Calculations on Mn on Ga's site next to a vacancy of N in wurtzite GaN (P63mc) (net spin 4 μB at charge +1 and 5 μB at charge 0, in a metastable form at charge +1) with HSE06 yield a mass-weighted displacement ΔQ between the charge states (+1/0) of 2.24 amu^½ Å and a largest displacement of an atom between the charge states (+1/0) of 0.22 Å.

Calculations on oxygen-site nitrogen in zircon-type ZrSiO<sub>4</sub> (total magnetic moment 2 μB for q = +3 and 1 μB for q = +2, metastable configuration at q = +2) with HISS (remark: one charge is never the lowest (negative U); the same atoms are lower as another defect) yield a mass-weighted displacement ΔQ between the charge states (+3/+2) of 3.62 amu^½ Å and a largest displacement of an atom between the charge states (+3/+2) of 0.57 Å.

With DD-r²SCAN, we obtain for the oxygen vacancy neighboring hafnium-site calcium in monoclinic HfO<sub>2</sub> (O site type: 3 × Hf at mean 2.08 Å, spin polarization 0 μB at q = 0 and 1 μB at q = -1, metastable minimum used for q = -1) a mass-weighted displacement ΔQ between the charge states (0/-1) of 3.51 amu^½ Å and a largest displacement of an atom between the charge states (0/-1) of 0.31 Å.

Calculations on Tc on Ti's site in tetragonal SrTiO3 (I4/mcm) (net spin 3 μB at charge 0 and 2 μB at charge -1) with HISS (remark: depends on the cell's size; may include a distortion of the host itself) yield a mass-weighted displacement ΔQ between the charge states (0/-1) of 1.77 amu^½ Å and a largest displacement of an atom between the charge states (0/-1) of 0.09 Å.

Calculations on the hydrogen interstitial neighboring oxygen-site sulfur in alpha-quartz SiO<sub>2</sub> (P3<sub>2</sub>21, trigonal) (total magnetic moment 1 μB for q = +2 and 0 μB for q = +1, metastable configuration at q = +1) with r2SCAN (remark: the same atoms are lower as another defect; the pair isn't bound at some charges; one charge would lose its carrier to a band) yield a mass-weighted displacement ΔQ between the charge states (+2/+1) of 2.62 amu^½ Å and a largest displacement of an atom between the charge states (+2/+1) of 0.22 Å.

With DD-r²SCAN, we obtain for magnesium-site copper in rock-salt MgO (net spin moment: 1 μB for charge 0, 0 μB for charge -1) a mass-weighted displacement ΔQ between the charge states (0/-1) of 1.45 amu^½ Å and a largest displacement of an atom between the charge states (0/-1) of 0.19 Å.

Calculations on near-interface N_O in an a-HfO<sub>2</sub>/a-InGaZn<sub>4</sub>O<sub>7</sub> stack (site in the amorphous HfO<sub>2</sub> film, 1.7 Å off interface 2, CN = 3 (Hf)) with HSE06 (remark: one site in one model; a metastable level; includes a wider rearrangement of the stack; not converged with the cell's size; its depth differs with its charge; this method missed its lab check; includes rebonding) yield a mass-weighted displacement ΔQ between the charge states (+3/+2) of 22.0 amu^½ Å.

With DD-r²SCAN, we obtain for a substitutional tin impurity neighboring a substitutional nitrogen impurity in diamond-cubic Ge (net spin moment: 0 μB for charge +1, 1 μB for charge 0) (remark: depends on the cell's size) a mass-weighted displacement ΔQ between the charge states (+1/0) of 0.90 amu^½ Å and a largest displacement of an atom between the charge states (+1/0) of 0.02 Å.

With DD-r²SCAN, we obtain for a substitutional magnesium impurity neighboring a substitutional germanium impurity in C (Fd-3m, cubic) (net spin moment: 1 μB for charge -1, 0 μB for charge -2) (remark: it has rearranged away from the named sites; the pair isn't bound at some charges) a mass-weighted displacement ΔQ between the charge states (-1/-2) of 0.91 amu^½ Å and a largest displacement of an atom between the charge states (-1/-2) of 0.11 Å.

With HSE06, we obtain for lanthanum-site iron in hexagonal La<sub>2</sub>O<sub>3</sub> (P-3m1, trigonal) (net spin moment: 7 μB for charge +2, 6 μB for charge +1) a mass-weighted displacement ΔQ between the charge states (+2/+1) of 6.11 amu^½ Å and a largest displacement of an atom between the charge states (+2/+1) of 0.75 Å.

Calculations on Al on Si's site next to interstitial Si in diamond cubic Si (Fd-3m) (net spin 1 μB at charge +2 and 0 μB at charge +1) with r2SCAN (remark: it has rearranged away from the named sites; one charge would lose its carrier to a band) yield a mass-weighted displacement ΔQ between the charge states (+2/+1) of 0.27 amu^½ Å and a largest displacement of an atom between the charge states (+2/+1) of 0.01 Å.

Calculations on the hydrogen interstitial neighboring oxygen-site nitrogen in bixbyite In<sub>2</sub>O<sub>3</sub> (Ia-3, cubic) (total magnetic moment 1 μB for q = +3 and 0 μB for q = +2, metastable configuration at q = +2) with HSE06 (remark: it has rearranged away from the named sites; one charge is never the lowest (negative U); the pair isn't bound at some charges) yield a mass-weighted displacement ΔQ between the charge states (+3/+2) of 3.76 amu^½ Å and a largest displacement of an atom between the charge states (+3/+2) of 0.34 Å.

With DD-r²SCAN, we obtain for boron-site magnesium in h-BN (P6<sub>3</sub>/mmc, hexagonal) (net spin moment: 1 μB for charge 0, 0 μB for charge -1) (remark: it has rearranged away from the named sites) a mass-weighted displacement ΔQ between the charge states (0/-1) of 1.68 amu^½ Å and a largest displacement of an atom between the charge states (0/-1) of 0.20 Å.

With DD-r²SCAN, we obtain for silicon-site magnesium neighboring silicon-site hafnium in β-Si<sub>3</sub>N<sub>4</sub> (net spin moment: 1 μB for charge -1, 0 μB for charge -2) a mass-weighted displacement ΔQ between the charge states (-1/-2) of 1.46 amu^½ Å and a largest displacement of an atom between the charge states (-1/-2) of 0.12 Å.

Calculations on Zn on Hf's site near the interface of amorphous HfO2 on amorphous InGa3Zn2O8 (1.3 Å into the amorphous HfO2 from interface 2, at a site bonded to 6 O) with HSE06 (remark: one site in one model; involves a charge at which the stack's own anions bond to each other; not converged with the cell's size; this method missed its lab check; includes rebonding) yield a mass-weighted displacement ΔQ between the charge states (+2/-2) of 15.9 amu^½ Å.

Calculations on N on O's site next to interstitial H in InGaZnO4 (P2/m) (with its cations ordered, on the O site with 2 Ga + 2 Zn neighbours at a mean 2.03 Å, net spin 1 μB at charge +1 and 0 μB at charge 0, in a metastable form at charge +1) with DD-r²SCAN (remark: one charge is never the lowest (negative U); the pair isn't bound at some charges) yield a mass-weighted displacement ΔQ between the charge states (+1/0) of 4.02 amu^½ Å and a largest displacement of an atom between the charge states (+1/0) of 0.41 Å.

Calculations on the oxygen vacancy neighboring aluminum-site germanium in sapphire (Al<sub>2</sub>O<sub>3</sub>) (total magnetic moment 0 μB for q = +3 and 1 μB for q = +2, metastable configuration at q = +3) with r2SCAN (remark: one charge is never the lowest (negative U); the pair isn't bound at some charges) yield a mass-weighted displacement ΔQ between the charge states (+3/+2) of 2.79 amu^½ Å and a largest displacement of an atom between the charge states (+3/+2) of 0.28 Å.

With HSE06, we obtain for interstitial H near the interface of ZrO2/SiO2 on Si(001) (0.7 Å into the amorphous SiO2 from interface 2, the first interface of SiO2 with ZrO2, bonded to 1 O at charge +1, bonded to 1 Zr at charge -1) (remark: one site in one model; its depth differs with its charge; this method missed its lab check; includes rebonding) a mass-weighted displacement ΔQ between the charge states (+1/-1) of 9.0 amu^½ Å.

Calculations on the gallium vacancy neighboring arsenic-site tellurium in zinc-blende GaAs (net spin moment: 2 μB for charge 0, 1 μB for charge -1) with DD-r²SCAN yield a mass-weighted displacement ΔQ between the charge states (0/-1) of 2.92 amu^½ Å and a largest displacement of an atom between the charge states (0/-1) of 0.13 Å.

With HSE06, we obtain for interstitial H near the interfaces of HfO<sub>2</sub> over SiO<sub>2</sub> on Si(001) (2.0 Å into amorphous HfO<sub>2</sub> from interface 3 (the second SiO<sub>2</sub>/HfO<sub>2</sub> interface), bonded to 1 O at charge +1 and to 2 Hf at charge -1) (remark: one site in one model; its depth differs with its charge; this method missed its lab check; includes rebonding) a mass-weighted displacement ΔQ between the charge states (+1/-1) of 12.6 amu^½ Å.

Calculations on zirconium-site titanium in monoclinic ZrO<sub>2</sub> (P2<sub>1</sub>/c, monoclinic) (net spin moment: 1 μB for charge +1, 0 μB for charge 0) with DD-r²SCAN (remark: the same atoms are lower as another defect) yield a mass-weighted displacement ΔQ between the charge states (+1/0) of 2.68 amu^½ Å and a largest displacement of an atom between the charge states (+1/0) of 0.25 Å.

With HSE06, we obtain for V_N near the Si<sub>3</sub>N<sub>4</sub>/GaN(1-100) interface (site in the amorphous Si<sub>3</sub>N<sub>4</sub> film, 4.1 Å off interface 2, CN = 3 (Si)) (remark: one site in one model; one charge is only metastable; this method missed its lab check; includes rebonding) a mass-weighted displacement ΔQ between the charge states (+1/-1) of 8.5 amu^½ Å.

With HISS, we obtain for sulfur-site chlorine in tungstenite (WS<sub>2</sub>) (P6<sub>3</sub>/mmc, hexagonal) (net spin moment: 0 μB for charge +1, 1 μB for charge 0) a mass-weighted displacement ΔQ between the charge states (+1/0) of 2.68 amu^½ Å and a largest displacement of an atom between the charge states (+1/0) of 0.24 Å.

With HSE06, we obtain for a native oxygen interstitial in ordered Hf<sub>0.5</sub>Zr<sub>0.5</sub>O<sub>2</sub> (Pc, monoclinic) (total magnetic moment 0 μB for q = +2 and 1 μB for q = +1, metastable configuration at q = +1) (remark: one charge is never the lowest (negative U)) a mass-weighted displacement ΔQ between the charge states (+2/+1) of 3.68 amu^½ Å and a largest displacement of an atom between the charge states (+2/+1) of 0.42 Å.

Calculations on the silicon vacancy neighboring carbon-site boron in 4H-SiC (on a hexagonal Si lattice site and a quasi-cubic C lattice site, total spin moment 2 μB in the -1 charge state and 1 μB in the -2 charge state) with HISS (remark: the same atoms are lower as another defect) yield a mass-weighted displacement ΔQ between the charge states (-1/-2) of 0.90 amu^½ Å and a largest displacement of an atom between the charge states (-1/-2) of 0.07 Å.

Calculations on titanium-site platinum in rutile TiO<sub>2</sub> (net spin moment: 1 μB for charge -1, 0 μB for charge -2) with DD-r²SCAN (remark: the spin is unsure; depends on the cell's size) yield a mass-weighted displacement ΔQ between the charge states (-1/-2) of 0.77 amu^½ Å and a largest displacement of an atom between the charge states (-1/-2) of 0.03 Å.

Calculations on near-interfacial Si_i defect in a SiO<sub>2</sub>/Si<sub>3</sub>N<sub>4</sub> stack (located 2.4 Å from interface 1 within a-Si<sub>3</sub>N<sub>4</sub>, at q = +2 bonded to 2 N + 1 O + 1 Si, at q = -2 bonded to 2 N + 1 Si) with HSE06 (remark: one site in one model; includes a wider rearrangement of the stack; the defect moves or rebonds away from this site; its depth differs with its charge; this method missed its lab check; includes rebonding) yield a mass-weighted displacement ΔQ between the charge states (0/-2) of 18.5 amu^½ Å.

With r2SCAN, we obtain for Au on Zn's site in zinc-blende ZnSe (F-43m) (net spin 2 μB at charge +1 and 1 μB at charge 0) a mass-weighted displacement ΔQ between the charge states (+1/0) of 3.67 amu^½ Å and a largest displacement of an atom between the charge states (+1/0) of 0.17 Å.

With HSE06, we obtain for oxygen interstitial close to the amorphous SiO<sub>2</sub>/amorphous InGaZnO<sub>4</sub> interface (site in a-InGaZnO<sub>4</sub> at 3.7 Å from interface no. 1, bound to 1 O in the +2 state and to 2 Ga plus 1 In in the -2 state) (remark: one site in one model; the glass itself may hold the carrier; includes a wider rearrangement of the stack; the defect moves or rebonds away from this site; not converged with the cell's size; its depth differs with its charge; this method missed its lab check; includes rebonding) a mass-weighted displacement ΔQ between the charge states (+2/0) of 31.3 amu^½ Å.

With HSE06+D3(BJ), we obtain for an O dangling bond on an O with a single Hf neighbor near the interface of amorphous HfO<sub>2</sub> on single-layer WSe<sub>2</sub> (1.3 Å from interface 1 on the amorphous HfO<sub>2</sub> side) (remark: one site in one model; includes a wider rearrangement of the stack; this method missed its lab check; includes rebonding) a mass-weighted displacement ΔQ between the charge states (+1/-1) of 13.3 amu^½ Å.

With HSE06, we obtain for oxygen interstitial close to the amorphous ZrO<sub>2</sub>/amorphous Al<sub>2</sub>O<sub>3</sub> interface (layer: amorphous Al<sub>2</sub>O<sub>3</sub>, distance from interface 1: 4.9 Å, bonded atoms: 2 Al + 1 O (charge +2), 4 Al (charge -2)) (remark: one site in one model; a metastable level; includes a wider rearrangement of the stack; not converged with the cell's size; this method missed its lab check; includes rebonding) a mass-weighted displacement ΔQ between the charge states (0/-1) of 22.0 amu^½ Å.

With HSE06+D3(BJ), we obtain for interstitial O near the interface of amorphous HfO2 on monolayer MoS2 (5.5 Å into the amorphous HfO2 from interface 1, bonded to 1 Hf + 1 O at charge +1, bonded to 3 Hf at charge -2) (remark: one site in one model; includes a wider rearrangement of the stack; the defect moves or rebonds away from this site; its depth differs with its charge; this method missed its lab check; includes rebonding) a mass-weighted displacement ΔQ between the charge states (0/-2) of 16.0 amu^½ Å.